{"formula": "Co2GaO5Y", "sg": "P63/mmc, no. 194", "xc": "hybrid DFT (HSE06)", "calculated band gap [eV]": 2.96}
{"formula": "Ag2Pd5Si3", "sg": "Cmc21, no. 36", "xc": "DFT (r2SCAN)", "calculated band gap [eV]": 0.00}
{"formula": "K36CrAg17Sb18", "sg": "P-1", "xc": "hybrid DFT (HSE06)", "calculated band gap [eV]": 1.52}
{"formula": "BiO4Os", "sg": "P-1, no. 2", "xc": "hybrid DFT (HSE06)", "calculated band gap [eV]": 1.78}
{"formula": "BO", "sg": "Pnnm", "xc": "hybrid DFT (HSE06)", "calculated band gap [eV]": 4.09}
{"formula": "Lu2MoN4", "sg": "Fd-3m, no. 227", "case": "ISPIN = 1", "xc": "DFT (r2SCAN)", "calculated band gap [eV]": 1.10}
{"formula": "As2O6Sr", "sg": "P63/mcm, no. 193", "xc": "r2SCAN+rVV10", "calculated band gap [eV]": 4.41}
{"formula": "B14F6Sr3", "sg": "Cmcm, no. 63", "xc": "hybrid DFT (HSE06)", "calculated band gap [eV]": 1.22}
{"formula": "Cd5F5H6O7Tl", "sg": "P1, no. 1", "xc": "hybrid DFT (HSE06)", "calculated band gap [eV]": 2.86}
{"formula": "Cr3Se4", "sg": "R-3, no. 148", "xc": "hybrid DFT (HSE06)", "calculated band gap [eV]": 1.38}
{"formula": "Co2N", "sg": "Pnnm, no. 58", "xc": "DFT (r2SCAN)", "calculated band gap [eV]": 0.00}
{"formula": "AlO4P", "sg": "I-4, no. 82", "measured": "AlO4P (phase not stated): optical gap = 8.1 eV", "xc": "DD-RSH-CAM", "calculated band gap [eV]": 9.14}